First-principles data

ωB97X-D3(BJ) predicts that the gas-phase formation of TaH$_2$(CH$_3$)Cl$_2$ and BH$_2$CH$_3$ from TaH(CH$_3$)$_2$Cl$_2$ and BH$_3$ via ligand exchange has a Ta-H bond length in the first product (bond formed by the reaction) of 1.75 Å, a Mayer bond order of the new Ta-H bond in the first product of 0.99, a Hirshfeld partial charge on the Ta atom of the first product of 0.59 e, a length of the newly formed B–C bond in the second product of 1.56 Å, a Mayer bond order of the new B-C bond in the second product of 1.16 and a partial atomic charge of boron in the second product (Hirshfeld method) of 0.18 e.